Simulation summary

According to PBE, Hf<sub>3</sub>ZrO<sub>8</sub> [Amm2, #38] (+3.38% shear deformation between [010] and [100]) (remark: doubtful) has a harmonic average of the effective mass of holes over crystal directions of 1.229 m_e.
According to PBE+rVV10L, MgSnO<sub>2</sub> [P4mm, #99] has a harmonic average of the effective mass of holes over crystal directions of 1.739 m_e.
According to PBE, Y<sub>2</sub>TaSbO<sub>8</sub> [Cm, #8] has a harmonic average of the effective mass of holes over crystal directions of 2.278 m_e.
At the GLLB-SC level, A-type yttria (5 GPa) shows a harmonic average of the effective mass of holes over crystal directions of 1.139 m_e.
At the PBEsol level, cubic perovskite potassium lead tribromide shows a harmonic average of the effective mass of holes over crystal directions of 0.132 m_e, a G<sub>Hill</sub> of 7.69 GPa, a Hill Young's modulus E<sub>H</sub> of 20.62 GPa, a single-crystal elastic constant C11 of 52.69 GPa and a single-crystal elastic constant C12 of 5.93 GPa.
At the PBE level, ZnSnO<sub>2</sub> [Imma, #74] (remark: doubtful) shows a harmonic average of the effective mass of holes over crystal directions of 1.371 m_e.
At the PBEsol level, Ca<sub>4</sub>NSbBr<sub>2</sub> [I-4m2, #119] (2 GPa) (remark: doubtful) shows a harmonic average of the effective mass of holes over crystal directions of 0.841 m_e.
According to r2SCAN+D3(BJ), Bi<sub>3</sub>V<sub>3</sub>N<sub>8</sub> [Pm, #6] has a harmonic average of the effective mass of holes over crystal directions of 0.943 m_e.
At the PBEsol level, a two-dimensional crystal of W<sub>2</sub>MoS<sub>6</sub> (uniaxial strain of +2.4% parallel to the shortest primitive vector) (remark: doubtful) shows a harmonic average of the effective mass of holes over crystal directions of 2.749 m_e.
At the PBE level, InAlN<sub>2</sub> [Pmn2<sub>1</sub>, #31] (+3% (001) biaxial strain) shows a harmonic average of the effective mass of holes over crystal directions of 0.411 m_e, an energy difference ΔE with respect to the unstrained lattice of 22.02 meV atom⁻¹ and an average in-plane stress (σ<sub>xx</sub> + σ<sub>yy</sub>)/2 (tensile > 0) of 8.659 GPa.
At the PBEsol+U level, cadmium titanium oxide (CdTiO<sub>3</sub>) [Imma, #74] shows a harmonic average of the effective mass of holes over crystal directions of 1.689 m_e.
According to PBE+D3(BJ), InGaAlP3 [Imm2] (+1.5% biaxial strain in the (001) plane) has a harmonic average of the effective mass of holes over crystal directions of 0.231 m_e.